Calculated properties

1. CaTiSiF2 [P3m1]: DFT (r2SCAN) total magnetic moment per atom 0.00 μB per atom
2. Ge9O3N10 [P63]: DFT (r2SCAN) κ_L along a at 300 K (BTE, r2SCAN) 15.76 W/m·K, lattice thermal conductivity along the b axis at 300 K (BTE, r2SCAN) 15.76 W/m·K, lattice thermal conductivity κ_L in the c direction at 300 K from the phonon BTE with the r2SCAN functional 42.93 W/m·K, Λ_50 at 300 K (phonon BTE, r2SCAN) 221.4 nm, isotopically pure average lattice thermal conductivity at 300 K (r2SCAN, BTE) 26.29 W/m·K, four-phonon scattering fraction for heat-carrying modes at 300 K from the Boltzmann transport equation with r2SCAN 5.0 %